1. CrVS4 (P2/m): PBE+D3(BJ) density of states within about 0.4 eV of the Fermi level 0.519 states/eV per atom, largest spin moment on one atom 1.841 μB